Calculated properties

| compound | system | functional | remark | result |
|---|---|---|---|---|
| bare MgO(100) | Co atom (bonded to 7 C) of intact adsorbed CoCp(CO)2, coverage 0.71 per nm² | PBEsol ΔSCF on r2SCAN+rVV10 geometries | its lab check passed, but had no case like this; its calibration, in a metal, may not carry over; less sure, as electrons probably drifted into a level that the hole pulls down; less sure for a transition metal in a compound | BE(Co 2p3/2) relative to E_vac of the surface prior to adsorption (single-line experimental calibration) 786.04 eV |
| clean Co(0001) surface | surface Co atom (bonded to 9 Co, and to O of the adsorbate; 0.1 Å below the adsorbate-free surface's top heavy atom; one of 2 alike) beside intact adsorbed MoOCl4, adsorbate coverage of 1.19 per nm² | RPBE ΔSCF on r2SCAN+rVV10 geometries | its lab check passed, but had no case like this; its calibration, in a metal, may not carry over; at best metastable, as a reacted form is lower; about the mean of a spin-split line | Co 2p3/2 core-level binding energy (CLBE, Fermi-level reference, aligned to one measured peak) 778.22 eV |
| hydroxyl-covered monoclinic ZrO2(-111) with a bridging OH density of 4.5 × 10¹⁴ cm⁻² | Co atom (bonded to 7 C) of intact adsorbed CoCp(CO)2, adsorbate coverage of 0.75 per nm² | r2SCAN ΔSCF on r2SCAN+rVV10 geometries | its lab check passed, but had no case like this; its calibration, in a metal, may not carry over; less sure for a transition metal in a compound | BE(Co 2p3/2) relative to E_vac of the surface prior to adsorption (single-line experimental calibration) 786.16 eV |
| pristine GaN(10-10) | Co atom (bonded to 7 C, and to Ga of the surface) of intact adsorbed CoCp(CO)2, adsorbate coverage of 1.01 per nm² | HSE06 ΔSCF on r2SCAN+rVV10 geometries | its lab check passed, but had no case like this; its calibration, in a metal, may not carry over; less sure for a transition metal in a compound | BE(Co 2p3/2) relative to E_vac of the surface prior to adsorption (single-line experimental calibration) 785.65 eV |